Computed values

orthorhombic TiNiSi (space group Pnma), (010) surface, 3.6 Å film; GGA-PBEsol; specific surface energy 2.53 J/m²
ordered Mg$_{0.25}$Cd$_{0.75}$S (space group Pm$\bar{3}$m, #221); PET-OMat-S (machine-learned potential); volume per atom 20.2 Å^3/atom
ordered Nb$_{3}$Al$_{0.5}$In$_{0.5}$ (space group Pm$\bar{3}$, #200); MACE-MPA-0 (machine-learned potential); K$_{0}$ 122 GPa
Ga$_{2}$GeSiO$_{7}$ (space group Cm, #8), (010) surface plane, 12.2 Å film; HSE06@PBE; computed VBM–CBM gap 3.61 eV
Nb2CN (space group P-3m1), neutral N vacancy (site 2 of 2), 48-atom cell; GGA-PBEsol; electronic DOS in a window of about ±0.4 eV centered on the Fermi energy 0.435 states/eV per atom
AuBe5-type Cu$_{5}$Lu, Zn on the Cu site (6-fold site), 1 in 20; rev-vdW-DF2 (remark: doubtful: it includes the strain energy of another functional's geometry); ΔE$_{sub}$ -0.15 eV
ZnSnI5Br, sheet; GGA-PBEsol (remark: doubtful: the cell and its end members may not have kept one structure); mixing enthalpy ΔH$_{mix}$ with respect to ZnSnBr$_{6}$ and ZnSnI$_{6}$ in the same 2D structure 2.507 meV per atom
MnBi intermetallic (space group P6$_{3}$/mmc, #194), (11$\bar{2}$0) surface plane, 6.5 Å film; MACE-MPA-0 (machine-learned potential); specific surface energy 0.83 J/m²